Computed values

SnBa5 (P4/mmm, tetragonal), in the unit cell of Ba5Ga / r²SCAN / shear modulus (VRH average): 4.77 GPa / VRH-averaged elastic modulus E: 12.62 GPa / elastic constant C11: 23.84 GPa / elastic constant C12: 2.90 GPa / elastic constant C13: 9.43 GPa / elastic constant C33: 16.57 GPa
FeGe2 (C2/m) / PET-OMat-S (machine-learned potential) / shear modulus (VRH average): 75.20 GPa / VRH-averaged elastic modulus E: 188.3 GPa / ν_VRH: 0.252 / longitudinal sound speed in the polycrystalline material: 5.434 km s⁻¹ / transverse elastic wave velocity in the polycrystal: 3.128 km s⁻¹ / Debye temperature from elastic constants: 424.3 K